First-principles data

We ran HSE06 on Hg_Cd in wurtz-stannite Ag2CdGeS4 (1/4 substitution) and found that its substitutional energy is 1.08 eV. When Hg_In in SrMg2PtIn intermetallic (I4mm, no. 107) (1/5 substitution) is calculated with TM (remark: doubtful: it includes the strain energy of another functional's geometry), the substitutional energy is -0.22 eV. When Cr_Si in A15 trimolybdenum silicide (Pm-3n, no. 223) (1/8 substitution) is calculated with PBEsol, the substitutional energy is 2.23 eV. We ran BEEF-vdW on Sb_Si (6-fold site) in titanium tantalum silicide (TiTaSi) (P31m, no. 157) (1/9 substitution) (remark: doubtful: it includes the strain energy of another functional's geometry) and found that its substitutional energy is 2.24 eV. We ran HSE06 on Hf_Ti in TiVAl2 intermetallic (P4/mmm, no. 123) (1/9 substitution) and found that its substitutional energy is 0.43 eV. When Ge_B in rubidium tetracyanoborate (I4_1/a, no. 88) (1/4 substitution) is calculated with HSE06 (remark: doubtful: it includes the strain energy of another functional's geometry), the substitutional energy is 4.75 eV. We ran optB88-vdW on Hf_Sc in Bi1 P1 Sc2 (R-3m, no. 166) (1/14 substitution) (remark: doubtful: it includes the strain energy of another functional's geometry) and found that its substitutional energy is 0.75 eV. When Mn_Co (next to 3 Ga and 6 Zr) in Zr3Co2Ga4 intermetallic (P-6, no. 174) (1/6 substitution) is calculated with LDA (remark: doubtful: it includes the strain energy of another functional's geometry), the substitutional energy is 0.79 eV. When Ni_Ga in strontium gallium silicide (SrGaSi) (P-6m2, no. 187) (1/8 substitution) is calculated with r²SCAN, the substitutional energy is -0.35 eV. We ran PBEsol on Cu_Al in B3 aluminum antimonide (1/27 substitution) and found that its substitutional energy is 1.45 eV. We ran r²SCAN+rVV10 on W_Sb (site 2 of 2) in trigonal GST-147 (1/16 substitution) and found that its substitutional energy is 1.49 eV. When Ge_Al in magnesium aluminate spinel (Fd-3m, no. 227) (1/16 substitution) is calculated with LDA (remark: doubtful: it includes the strain energy of another functional's geometry), the substitutional energy is 6.07 eV. When Si_As (6-fold site) in As2 S1 Se2 (C2/m, no. 12) (1/12 substitution) is calculated with r²SCAN+D3(BJ), the substitutional energy is -0.38 eV. We ran optB88-vdW on Ge substituting for C (next to 4 Si) in Ta2TiSi2C5 (P3m1) (1 in 15) (remark: doubtful: it includes the strain energy of another functional's geometry) and found that its substitutional energy is 1.28 eV. We ran PBEsol on Sb substituting for Te (site 2 of 3) in Pb6SSe2Te3 (P1) (1 in 6) (remark: doubtful) and found that its substitutional energy is 1.19 eV. We ran SG4 on Nb substituting for Hf (site 1 of 3) in Hf5RuZn4 (P4/mmm) (1 in 20) (remark: doubtful) and found that its substitutional energy is 0.59 eV. We ran PBEsol on W_Sc in ScCuGa2 intermetallic (P4/mmm, no. 123) (1/8 substitution) and found that its substitutional energy is 1.65 eV. When V substituting for Pt in CuPtF6 (R-3) (1 in 4) is calculated with WC (remark: doubtful: it includes the strain energy of another functional's geometry), the substitutional energy is -8.54 eV. When Ge_Al in L12 titanium trialuminide (Pm-3m, no. 221) (1/24 substitution) is calculated with r²SCAN (remark: doubtful), the substitutional energy is 0.65 eV. We ran HSE06 on Hf substituting for Ti in TiW7 (Im-3m) (1 in 4) and found that its substitutional energy is 0.79 eV. We ran HSE06 on Li_Ag (site 7 of 8) in AuAg8In3 intermetallic (P3m1, no. 156) (1/32 substitution) and found that its substitutional energy is -0.55 eV. We ran r²SCAN+D3(BJ)-ATM on In_Cu (site 1 of 2) in copper zinc tin oxide (Cu2ZnSnO4) (Pmm2, no. 25) (1/8 substitution) and found that its substitutional energy is -1.43 eV. We ran r²SCAN on Mg_Nb (site 2 of 2) in 1T''-niobium ditelluride (1/9 substitution) and found that its substitutional energy is 0.93 eV. When Hf_Mo (site 4 of 5) in TiMo11 intermetallic (C2/m, no. 12) (1/33 substitution) is calculated with r²SCAN, the substitutional energy is 0.12 eV.